Computed values

[vdW-DF-cx] cubic Mn3Co(110) surface in Fm-3m, film 7.9 angstroms in thickness: net magnetic moment μ = 3.11 μB per atom
[r2SCAN] perovskite CaFeO3(100) surface in Pnma, film 10.5 angstroms in thickness: net magnetic moment μ = 0.80 μB per atom
[HISS] tetragonal FeCoZn(110) surface in I4mm, film 10.1 angstroms in thickness (remark: doubtful: the cells may be in different spin or electronic states, so their differences needn't come from the stated change): net magnetic moment μ = 1.58 μB per atom
[r2SCAN+rVV10] trigonal KGeVCl6(11-20) surface in P312, film 6.5 angstroms in thickness: net magnetic moment μ = 0.22 μB per atom
[HSE12s] rhombohedral Ba2PrSbO6 in R-3: net magnetic moment μ = 0.20 μB per atom
[PBEsol] tetragonal LaMnSi(100) surface in P4/nmm, film 6.0 angstroms in thickness: net magnetic moment μ = 0.54 μB per atom
[r2SCAN] Rb2VSe5 in C2, (001) surface, 4.9 Å film (remark: not the ground state): net magnetic moment μ = 0.12 μB per atom
[PBEsol+U] TbTlSe2 in R-3m: net magnetic moment μ = 1.49 μB per atom
[HISS] trigonal Sc3Ir2Co in P-3m1: net magnetic moment μ = 0.08 μB per atom
[r2SCAN] rhombohedral MgCrO3(0001) surface in R-3, film 9.1 angstroms in thickness: net magnetic moment μ = 0.40 μB per atom
[vdW-DF2] trigonal VReMoO8 in P3m1: net magnetic moment μ = 0.18 μB per atom
[HSE12] tetragonal Ti4Zr2CoRh5 in I4/mmm: net magnetic moment μ = 0.08 μB per atom
[PBEsol] trigonal K2AgVCl6 in P-3m1: net magnetic moment μ = 0.20 μB per atom
[BEEF-vdW] tetragonal FeCo4(110) surface in I4/m, film 13.2 angstroms in thickness: net magnetic moment μ = 1.93 μB per atom
[PBEsol] tetragonal VPdAu(110) surface in I4mm, film 3.9 angstroms in thickness (remark: doubtful): net magnetic moment μ = 0.48 μB per atom
[HSE06] NbW, (111) slab, approximately 7 Å thick, with V on the outermost Nb sites: net magnetic moment μ = 0.71 μB per atom
[HSE03] WCrO4 in Cmmm, (010) surface, 13.4 Å film (remark: not the ground state): net magnetic moment μ = 0.58 μB per atom
[revTPSS] orthorhombic Nb2VIr5 in Amm2: net magnetic moment μ = 0.13 μB per atom
[r2SCAN] Fe3Pt2, (001) slab, thickness ≈ 9 Å, indexed as {100} in the underlying cubic cell, Ru substituted for the outermost Fe: net magnetic moment μ = 1.54 μB per atom
[HISS] orthorhombic CoIn2(100) surface in Fddd, film 5.2 angstroms in thickness: net magnetic moment μ = 0.58 μB per atom
[rev-vdW-DF2] α-Sr2VO4 in I4/mmm (remark: doubtful: differences from other cells or methods may come from unequal k-meshes, smearings or other settings): net magnetic moment μ = 0.12 μB per atom
[r2SCAN] NaLiTiCrSe4 in P2/m: net magnetic moment μ = 0.50 μB per atom
[PBEsol] L21 MnFe2Ge(110) surface, film 4.0 angstroms in thickness: net magnetic moment μ = 2.01 μB per atom
[PBEsol] V4Co3Ru in Im-3m: net magnetic moment μ = 0.77 μB per atom